We ran r²SCAN+rVV10 shifted to the HSE06 gap on Rh(NH3)3Cl3 (P21/m) and found that its photon energy at which the direct absorption coefficient reaches 1 μm⁻¹ is 4.49 eV, its calculated blueshift of the absorption onset from the bandgap is 0.13 eV, its photon energy at which the direct absorption coefficient reaches 10 μm⁻¹ is 4.66 eV, its direct absorption coefficient at 589 nm is 0.00 per μm and its η_max of an ideal 0.5 μm thick solar cell (direct transitions only) is 0.0 %.
We ran r²SCAN+U shifted to the HSE06 gap on RbCeSn2Cl8 (#12) and found that its photon energy at which the direct absorption coefficient reaches 1 μm⁻¹ is 5.28 eV, its calculated blueshift of the absorption onset from the bandgap is 0.98 eV, its photon energy at which the direct absorption coefficient reaches 10 μm⁻¹ is 6.17 eV, its direct absorption coefficient at 589 nm is 0.00 per μm and its η_max of an ideal 0.5 μm thick solar cell (direct transitions only) is 0.0 %.
We ran r²SCAN+rVV10 shifted to the HSE06 gap on C4H7CdIN2OS2 (#14) and found that its photon energy at which the direct absorption coefficient reaches 1 μm⁻¹ is 4.60 eV, its calculated blueshift of the absorption onset from the bandgap is 0.25 eV, its photon energy at which the direct absorption coefficient reaches 10 μm⁻¹ is 4.78 eV, its direct absorption coefficient at 589 nm is 0.00 per μm and its η_max of an ideal 0.5 μm thick solar cell (direct transitions only) is 0.0 %.
When SrNiF4 (#14) is calculated with r²SCAN+U shifted to the HSE06 gap, the photon energy at which the direct absorption coefficient reaches 1 μm⁻¹ is 6.42 eV, the calculated blueshift of the absorption onset from the bandgap is 0.05 eV, the photon energy at which the direct absorption coefficient reaches 10 μm⁻¹ is 6.96 eV, the direct absorption coefficient at 589 nm is 0.00 per μm and the η_max of an ideal 0.5 μm thick solar cell (direct transitions only) is 0.0 %.